Calculated properties

[ωB97M-V/SMD//B3LYP-D4] aqueous cleavage of the Si-O bond of Si(OH)2-O in the ring Si(OH)2O(SiH2O)3 (a cluster model of SiO2) by HF with HCl, associative reaction path, 1 M etchant as a preformed complex, 3 added explicit waters (remark: this method missed its lab check; in ωB97M-V/SMD it lies below a neighboring minimum, so is no barrier from that side): free energy of the H-transfer transition state TS3 relative to the isolated reactants at 25 °C = 43.2 kJ/mol, ΔG(isolated reactants → Si–O cleavage TS4) at 25 °C = 39.1 kJ/mol
[ωB97M-V/C-PCM//B3LYP-D4] Si(NHSiH3)(OH)2-NHSiH3 + N(CH3)4⁺/OH⁻ reaction in water (Si–N cleavage, silicon nitride cluster model), associative reaction path, 1 M etchant as a preformed complex, 3 added explicit waters (remark: this method missed its lab check; in ωB97M-V/SMD it lies below a neighboring minimum, so is no barrier from that side): ΔG(isolated reactants → TS3) at 25 °C with Si-N bond breaking and H transfer in TS3 = 35.9 kJ/mol